Calculated properties

r2SCAN gives orthorhombic La$_{2}$ScSbO$_{7}$ (Imma, #74) a r²SCAN bandgap excluding SOC of 3.48 eV.
r2SCAN+U+rVV10 predicts that AgFe2I6Cl2 (P-3) has a magnetisation μ$_{0M}$ of 0.25 T and an electron spin polarisation at ε$_{F}$ of 100 %.
r2SCAN shifted to the HSE06 gap predicts that monoclinic Na$_{3}$PaNp$_{2}$N$_{6}$ (C2/m, #12) has a long-wavelength index of refraction of 2.45, an optical permittivity ε$_{opt}$ of 5.99, a real refractive index (589 nm) of 2.66, a long-wavelength Δn of 0.677, a Δn(589 nm) of 0.797 and a direct absorption onset at α = 1 μm⁻¹ of 2.39 eV.
r2SCAN gives trigonal Sc$_{4}$Ir$_{2}$Cu$_{3}$ (P$\bar{3}$m1, #164) an interband imaginary permittivity ε″ at 0.5 eV of 89, an interband imaginary permittivity ε″ at 0.75 eV of 56, an interband imaginary permittivity ε″ at 1 eV of 38, an interband imaginary permittivity ε″ at 1.25 eV of 33, an interband imaginary permittivity ε″ at 1.5 eV of 23 and an interband imaginary permittivity ε″ at 2 eV of 17.